According to DFT (r2SCAN), Cu2MnPd9 in P4/mmm has a states at the Fermi level per eV per atom of its element (Mn 3d) of 0.12, a states at the Fermi level per eV per atom of its element (Pd 4d) of 0.95 and a states at the Fermi level per eV per atom of its element (Cu 3d) of 0.15.

At the DFT (r2SCAN) level, NaPd2S3 in P-3m1 shows a computed band gap of 0.95 eV.

At the r²SCAN + spin-orbit coupling level, chalcopyrite magnesium germanium arsenide shows a valence split off energy of 0.29 eV, a valence spin splitting of 3 meV, a valence spin splitting coefficient α of 0.18 eV Å and a conduction spin splitting of 0.00 meV.

At the DFT (r2SCAN) level, Ga4In3Sn2 in P-1 shows a mean Bader basin volume (In) of 26.2 Å³, a mean Bader basin volume (Ga) of 20.7 Å³ and a mean Bader basin volume (Sn) of 27.2 Å³.

At the DFT (r2SCAN) level, Sc4MnRu3 in I4/mmm shows a bulk modulus of 127 GPa.

According to r²SCAN+U, MnO6Sc2V in P1 has a shear modulus of 73.7 GPa, a Young's modulus of 194 GPa, a Poisson ratio of 0.31, a density of 4.35 g/cm³, a hydrostatic bulk modulus of 169 GPa and a universal anisotropy index of 0.21.

According to DFT (r2SCAN), Al4Au3PdY2 in P-4m2 has a reflectance (450 nm) of 42 %, a reflectance (550 nm) of 50 %, a reflectance (633 nm) of 60 % and a reflectance (650 nm) of 60 %.

According to r²SCAN + spin-orbit coupling, ordered Mg0.2Cd0.8O in I4/m has a valence spin splitting of 0.00 meV, a valence spin splitting coefficient α of 0.00 eV Å, a conduction spin splitting of 0.00 meV and a conduction spin splitting coefficient α of 0.00 eV Å.